Simulation summary

* Ni-Cu-Sn compound NiCuSn₃ [P3m1]: BLYP ΔHf 0.23 eV/atom